Computed values

Compound; Space group; System; measured; Functional; Remark; Result
HfGeSi4N8; Pm; -1.2% biaxial strain in the (001) plane; -; DFT (PBEsol); -; electron effective mass 1.07 m_0
orthorhombic LaVO3; -; +1% (001) biaxial strain; unstrained LaVO3 (Pnma): ordered moment = 1.2 μB (for V); DFT (LDA); -; "electronic density of states near the Fermi level (within about 0.4 eV) 0.545 states/eV per atom; spin polarization near EF 80.96 %; largest local magnetic moment (spin contribution) 1.414 Bohr magnetons"
B3 Ga3 N4 P2; P3m1, #156; -; -; MACE-MPA-0 (machine-learned potential); doubtful: it includes the strain energy of another functional's geometry; ΔEf 0.13 eV per atom
ordered In0.5Al0.5N; P4/mmm, #123; -; -; PET-OMat-S (machine-learned potential); -; lowest optical-branch frequency at the BZ center (negative for an imaginary mode) -177.5 cm⁻¹
Hf2 O8 Si1 Zr1; Pmm2, #25; -; -; SevenNet-l3i5 (machine-learned potential); -; ΔEf -2.95 eV per atom
ordered K0.5Li0.5O4I; R-3m, #166; under an applied pressure of 2.5 GPa; -; GLLB-SC; doubtful; hole effective mass mh* harmonically averaged over directions 3.122 m_0
SrCa6Cd; P4/mmm; -; -; DFT (PBEsol); -; ΔEf -0.04 eV per atom
titanium niobium molybdenum silicide (TiNbMoSi6); P2, #3; -; -; DFT (r2SCAN); -; "shortest Ti nearest-neighbour distance 2.560 Å; longest Ti–neighbour distance in the first coordination sphere 2.822 Å"
hafnium tungsten nitride (Hf2W3N5); R-3m, #166; -; -; DFT (r2SCAN); doubtful; electronic density of states near the Fermi level (within about 0.2 eV) 0.473 states/eV per atom
ordered Sr0.5Ca0.5RuO3; P4/mmm, #123; -; -; PBEsol+U; -; "electronic density of states near the Fermi level (within about 0.2 eV) 0.481 states/eV per atom; spin polarization near EF -0.49 %; largest local magnetic moment (spin contribution) 1.290 Bohr magnetons"
gallium arsenide (Ga4As3); R-3m, #166; -; -; DFT (PBE); -; volume 20.1 Å3/atom
Pb3Cr2O6; R-3c; -; -; PBE+U; -; volume 14.8 Å3/atom